DFT results

* orthorhombic BaZn$_2$Si$_2$O$_7$ (Cmcm): r2SCAN meta-GGA mean Ba Bader volume 26.4 Å3, mean Zn Bader volume 10.5 Å3, mean Si Bader volume 2.9 Å3, mean O Bader volume 16.4 Å3
* Y3SbS6 (Cmc21): r2SCAN meta-GGA mean Y Bader volume 14.8 Å3, mean Sb Bader volume 23.2 Å3, mean S Bader volume 28.8 Å3
* orthorhombic CuAuAl (Ama2): r2SCAN meta-GGA mean Cu Bader volume 13.5 Å3, mean Au Bader volume 22.7 Å3, mean Al Bader volume 6.9 Å3
* rhombohedral Y$_3$ZrAl$_8$ (R3m): r2SCAN meta-GGA mean Y Bader volume 16.7 Å3, mean Zr Bader volume 19.1 Å3, mean Al Bader volume 20.6 Å3